Calculations on wurtzite Al0.83Sc0.17N with In on 4.17% of the cation sites (stress-free, one quasi-random Al38Sc8In2N48 cell, single domain) with LDA (remark: not checked against measurements) yield an elastic constant C11 of 335 GPa, an elastic constant C12 of 148 GPa, an elastic constant C13 of 129 GPa, an elastic constant C33 of 276 GPa and an elastic constant C44 of 100 GPa.
Calculations on Ir on Al's site in alpha-Al2O3 (R-3c) (net spin 1 μB at charge -1 and 2 μB at charge -2) with HSE06 (remark: one charge is never the lowest (negative U); the spin is unsure; such values missed their lab check) yield an E(q = -1, R_eq of q = -2) − E(q = -1, R_eq of q = -1) of 1.85 eV, a Huang–Rhys factor in charge state -1, starting from the geometry of charge state -2 of 39, an accepting-mode phonon energy ħΩ for charge state -1, along the -1/-2 configuration coordinate of 41 meV, an E(q = -2, R_eq of q = -1) − E(q = -2, R_eq of q = -2) of 1.83 eV, a Huang–Rhys factor in charge state -2, starting from the geometry of charge state -1 of 44 and an accepting-mode phonon energy ħΩ for charge state -2, along the -1/-2 configuration coordinate of 35 meV.
Calculations on a random bcc W0.5V0.5 alloy with r2SCAN yield a mean QTAIM (Bader) charge of V of 0.57 e and a mean QTAIM (Bader) charge of W of -0.58 e.
With r²SCAN+rVV10 on r²SCAN geometries, we obtain for the recoil ejection of Cl from the surface of initially bare monoclinic HfO2(-111), then modified (O replaced by 2 Cl: 0.8 per nm²) (Cl atom 0.20 Å below the topmost atom, with 2 Cl-Hf bonds to the surface, recoil along the outward surface normal, 1.31 nm² cell, 0 K) (remark: not checked against measurements) a neutral Cl removal energy at frozen geometry of 5.83 eV.
With rev-vdW-DF2//r²SCAN+rVV10, we obtain for HNCO adsorbed on α-cristobalite SiO₂(101) with 4.9 × 10¹⁴ single silanols per cm² (coverage 0.61 per nm², reacted: CH2NO2 (with OH from the surface, on Si)) (remark: the same calculation in r2SCAN+rVV10 missed its lab check; other products may be lower) a reactive adsorption energy from the gas (negative if exothermic) of -0.49 eV.
Calculations on gaseous [BiCl3]2 with PBE0-D3(BJ) yield a shortest Bi-Cl distance, centre to ligand of 2.425 Å, a longest Bi-Cl bond length, centre to ligand of 3.155 Å, a partial charge on the central Bi from IAO population analysis of 1.17 e, an atoms-in-molecules (AIM) charge of the central Bi atom of 1.62 e and a M···M distance (M = central atom) of 4.031 Å.
Calculations on pinacolborane adsorbed on bare TiN(100) slab (1.16 nm² supercell) with r²SCAN+rVV10 yield a μ_cell(after adsorption) − μ_cell(before adsorption), positive for the positive end outward of 0.18 e Å, a work function change upon adsorption of -0.32 eV, a ZPE correction to E_ads of 0.01 eV and a harmonic adsorption entropy at 250 °C and 1 bar of -197 J/(mol K).
With PBEsol ΔSCF on r²SCAN geometries, we obtain for the S_Ge–Hᵢ pair in diamond-cubic Ge (Fd-3m, no. 227) (at the measured lattice, charge +1, atom: Ge with 1 H at 1.53 Å and 3 Ge at 2.42 Å, 1.5 Å from the defect) (remark: such values missed their lab check; one k-point can split like atoms by about 0.3 eV) a ΔE_B(Ge 2p) relative to the perfect crystal of -0.04 eV.